First-principles data

- amorphous InGaZnO4, In atom (with a share of the trapped electrons; neighbours O at 2.08, 2.10 and 2.36 Å; nearest metal Zn at 2.93 Å; 3.27 Å from the defect) at an O vacancy holding one H (charge -1; as H on metal; the missing O was bonded to 2 In, 1 Ga and 1 Zn; nearest metals Zn at 1.6 Å, Ga at 2.2 Å, In at 2.4 Å, Ga at 3.1 Å and In at 3.3 Å): r²SCAN (remark: a learned potential made the glass; metals trap two of the electrons, and in HSE06 such forms are almost never as stable as charge +1) gain of s electrons in the atom's sphere (relative to the same atom without the defect) 0.19